Calculated properties

Within PBEsol, AgIn3P2Te2 in P-4m2, No. 115 is found to have a shear modulus (Hill average) of 19.82 GPa, a Young's modulus (Hill average) of 53.01 GPa, an elastic constant C11 of 84.93 GPa, an elastic constant C12 of 31.81 GPa and an elastic constant C13 of 45.39 GPa.